Simulation summary

crystal	symmetry	system	functional	remark	result
BaSm2FeS5 (barium samarium iron sulfide)	I4/mcm, no. 140	(112) face	RPBE	on (112), C next to Fe, O to Fe and Sm	E_a(CO2(g) dissociative adsorption, RPBE) 1.181 eV; RPBE transition-state energy for CO2 dissociation 1.18 eV; dissociative chemisorption energy of CO2 with fragments on neighbouring sites at the RPBE level 0.83 eV
CdInSbTe	R3m, no. 160	(11-20) face	RPBE	on (11−20), C next to In, O to Cd and Sb	E_a(CO2(g) dissociative adsorption, RPBE) 2.159 eV; RPBE transition-state energy for CO2 dissociation 2.16 eV
CaRhCu intermetallic	Pnma, no. 62	(101) face	RPBE	on (101), with the saddle 0.85 eV below the gas	E_a(CO2(g) dissociative adsorption, RPBE) 0.00 eV
In5Bi2Te	I4/mcm	(110) surface	RPBE	on (110), nearest to In	E_a(CO2(g) dissociative adsorption, RPBE) 2.065 eV; RPBE transition-state energy for CO2 dissociation 2.07 eV